First-principles data

At the r2SCAN level, Ba$_3$MgIr$_2$O$_9$ (barium magnesium iridium oxide) (P$\bar{3}$m1) shows a density of states at the Fermi level of 0.17 per eV per atom.
At the r2SCAN+rVV10 level, La$_3$InTe$_2$ (lanthanum indium telluride) (Immm) shows a closest La–In contact distance of 3.25 Å and a closest La–Te contact distance of 3.25 Å.